DFT results

Crystal & Space group & Method & Remark & Net moment [μB/atom] \\
\hline
Ti$_{5}$PtSr$_{6}$O$_{18}$ & P$\bar{3}$, no. 147 & DFT-r2SCAN & - & 0.00 \\
Cd$_{2}$Pt$_{3}$P & P4$_{1}$32, no. 213 & DFT-r2SCAN & - & 0.00 \\
ThAgCsTe$_{3}$ & Cmcm, no. 63 & r2SCAN+rVV10 & - & 0.00 \\
GaZrSc$_{2}$ & Cmcm, no. 63 & DFT-r2SCAN & - & 0.52 \\
ScTe$_{2}$ & C2/m, no. 12 & rev-vdW-DF2 & - & 0.00 \\
CaGa2O4 & Pna21 & DFT-r2SCAN & - & 0.00 \\
GaPt$_{4}$Ir$_{2}$Th$_{2}$ & C2, no. 5 & DFT-r2SCAN & - & 0.00 \\
Ti$_{4}$Cu$_{4}$La$_{4}$Ba$_{4}$O$_{23}$ & P4/mmm, no. 123 & r2SCAN+U & - & 0.00 \\
Be$_{2}$Cl$_{3}$F & I4$_{1}$/acd, no. 142 & DFT-PBEsol & - & 0.00 \\
Mg2Zr & P-3m1 & DFT-PBEsol & - & 0.00 \\
Bi$_{3}$LaGe$_{5}$HBO$_{17}$ & P1, no. 1 & r2SCANh & - & 0.00 \\
Ir$_{8}$MgBa$_{7}$F$_{48}$ & P1, no. 1 & DFT-r2SCAN & the magnetic order is undecided & 0.12 \\
Na6MgScAl3SnO12 & C2 & DFT-r2SCAN & - & 0.00 \\
Zr4SnB2N2 & Pmmn & DFT-r2SCAN & - & 0.00 \\
Li2Sn2Te3 & P-3m1 & DFT-r2SCAN & - & 0.00 \\
Al$_{3}$GaN$_{4}$ & Cm, no. 8 & r2SCAN+rVV10 & - & 0.00 \\
W$_{4}$Ta$_{8}$AsS$_{23}$ & Cm, no. 8 & DFT-r2SCAN & - & 0.00 \\
Sn$_{2}$Ta$_{9}$C$_{6}$ & P$\bar{3}$1m, no. 162 & DFT-r2SCAN & - & 0.00 \\
h-W$_{2}$N$_{3}$ & - & DFT-r2SCAN & - & 0.00 \\
ScCu$_{3}$O$_{6}$ & Cmmm, no. 65 & r2SCAN+U+rVV10 & - & 0.00 \\
TaScO$_{4}$ & I$\bar{4}$m2, no. 119 & DFT-r2SCAN & - & 0.00 \\
Bi$_{2}$CaO$_{4}$ & R$\bar{3}$m, no. 166 & r2SCAN+U & - & 0.00 \\
Sn$_{3}$PbCs$_{8}$Te$_{12}$ & P1, no. 1 & HSE06+D3 & - & 0.00 \\
ZrIn$_{7}$Lu$_{27}$N$_{35}$H & P1, no. 1 & DFT-r2SCAN & - & 0.00 \\
AlCo$_{10}$B$_{3}$ & Fm$\bar{3}$m, no. 225 & DFT-r2SCAN & - & 0.90 \\
Be$_{3}$Cu$_{2}$Rh & P$\bar{3}$m1, no. 164 & DFT-r2SCAN & - & 0.00 \\
LuBiMg2O6 & P-1 & DFT-r2SCAN & - & 0.00 \\
AlYO$_{3}$ & Imma, no. 74 & DFT-r2SCAN & - & 0.00 \\
Cr23C6-type Fe23B6 & Fm-3m & DFT-r2SCAN & - & 1.98 \\
Sn$_{4}$Ni$_{9}$Te$_{8}$ & P6$_{3}$/mmc, no. 194 & DFT (LDA) & - & 0.00 \\
CsAl3Sb2Te2 & P42/mmc & HSE06+D3 & - & 0.00 \\
Bi$_{4}$TeSe$_{5}$ & P2/m, no. 10 & r2SCAN+rVV10 & - & 0.00 \\